- ordered Hf0.5Zr0.5Sb0.5As0.5 (P-3m1): PET-OMat-S (machine-learned potential) bulk modulus 109 GPa
- Al1 La1 Ni1 (C2/m): DFT-PBEsol bulk modulus 73 GPa
- Br3 Tl1 Yb1 (Pm-3m): WC bulk modulus 22 GPa
- Cs2RbInF6 (Fm-3m): DFT-PBEsol bulk modulus 33 GPa